[SevenNet-0+D3(BJ) (machine-learned potential)] TiGeO4 (No. 12): enthalpy of formation = -2.4 eV atom⁻¹
[r²SCAN+rVV10] LaLu5Ru4Ni2 (No. 139): enthalpy of formation = -0.4 eV atom⁻¹